Calculated properties

| formula | case | method | remark | result |
|---|---|---|---|---|
| a-InGaZnO (In:Ga:Zn = 4:1:1) | In atom (neighbours O at 2.03, 2.08, 2.08 and 2.08 Å; nearest metal Zn at 3.02 Å; 2.51 Å from the defect) at an O vacancy holding one H (charge 0; as H on metal; the missing O was bonded to 3 In and 1 Ga; nearest metals In at 1.8 Å, In at 1.9 Å, In at 2.5 Å, In at 3.3 Å and In at 3.4 Å) | LAK on r2SCAN geometries | a learned potential made the glass; it may ionize in a larger cell; this form is never the stable one in HSE06 | integrated s spin density within the atom's PAW sphere 0.001 electrons; atomic p spin population (PAW sphere) -0.002 electrons; d-projected spin population within the atomic PAW sphere 0.000 electrons |
| pseudomorphic Ta on Au(111) | 1 monolayer | r2SCAN+rVV10 | - | work function Φ 5.39 eV; min. distance, first deposited layer to substrate gold atoms 2.83 Å; net Bader charge per atom of the first layer 0.45 e; absolute Hirshfeld spin moment per atom of the top layer 0.00 Bohr magnetons; d-band center (εd) of the topmost layer relative to EF 0.83 eV |